| formula | system | theory | remark | result |
|---|---|---|---|---|
| AlSb (F-43m) with Si replacing 1.56% of the Sb atoms (2.7×10²⁰ cm⁻³) | neutral dopants in a periodic supercell, undoped r2SCAN+rVV10 lattice parameters | DFT (r2SCAN) | the same calculation in HSE06 missed its lab check | change from spin-orbit coupling in the optical effective mass (undoped host with as many holes in rigid bands) 19 % |
| BAs (space group F-43m) doped with C to 2.3×10²¹ cm⁻³ (6.25% substitution of As) | periodic arrangement of neutral dopant atoms, cell size and shape as in the undoped r2SCAN bulk | DFT (r2SCAN) | the same calculation in HSE06 missed its lab check | change from spin-orbit coupling in the optical effective mass (undoped host with as many holes in rigid bands) 6 % |
| ZnTe (space group F-43m) doped with Br to 1.1×10²¹ cm⁻³ (6.25% substitution of Te) | neutral dopants in a periodic supercell, undoped r2SCAN+rVV10 lattice parameters | DFT (r2SCAN) | the same calculation in HSE06 missed its lab check | change from spin-orbit coupling in the optical effective mass (undoped host with as many electrons in rigid bands) 1 % |
| heavily Zn-doped InAlP2 (P-4m2) with 6.25% substitution on the Al sublattice (6.8×10²⁰ cm⁻³) | atomically ordered alloy, neutral dopants on a regular lattice, r2SCAN cell of the dopant-free crystal | DFT (r2SCAN) | the same calculation in HSE06 missed its lab check | change from spin-orbit coupling in the optical effective mass (undoped host with as many holes in rigid bands) 3 % |
| BP (space group F-43m) doped with Ge to 1.3×10²¹ cm⁻³ (3.12% substitution of B) | periodic arrangement of neutral dopant atoms, cell size and shape as in the undoped r2SCAN bulk | DFT (r2SCAN) | the same calculation in HSE06 missed its lab check | change from spin-orbit coupling in the optical effective mass (undoped host with as many electrons in rigid bands) 0.0 % |
| P-doped Si3Ge (P-4m2, 0.521% of Si sites substituted, 1.9×10²⁰ cm⁻³) | ordered alloy, periodic array of neutral dopants, site beside 4 Si, at the undoped r2SCAN lattice, site symmetry -42m | DFT (r2SCAN) | the same calculation in HSE06 missed its lab check; another form is close in energy, and other methods may prefer it | change from spin-orbit coupling in the optical effective mass (undoped host with as many electrons in rigid bands) 0.0 % |
| heavily thallium-doped Si3Ge (P-4m2) with 4.17% silicon-site substitution (1.5×10²¹ cm⁻³) | ordered (non-random) alloy, ordered array of neutral dopants, site adjacent to 2 Si and 2 Ge atoms, undoped-host r2SCAN cell, site point group C2v | DFT (r2SCAN) | the same calculation in HSE06 missed its lab check; another form is close in energy, and other methods may prefer it | change from spin-orbit coupling in the optical effective mass (undoped host with as many holes in rigid bands) 2 % |
| diamond-structure Ge (Fd-3m) in which V replaces 0.781% of the atoms (N_V = 3.4×10²⁰ cm⁻³) | periodic array of neutral dopants, at the undoped r2SCAN lattice, conduction band edge taken at L | DFT (r2SCAN) | the same calculation in HSE06 missed its lab check | change from spin-orbit coupling in the optical effective mass (undoped host with as many holes in rigid bands) 18 % |
| I_S-doped wurtzite CdS (P63mc, 2.78% of S sites, 5.5×10²⁰ cm⁻³) | neutral dopants in a periodic supercell, undoped r2SCAN+rVV10 lattice parameters | DFT (r2SCAN) | the same calculation in HSE06 missed its lab check | change from spin-orbit coupling in the optical effective mass (undoped host with as many electrons in rigid bands) 0.0 % |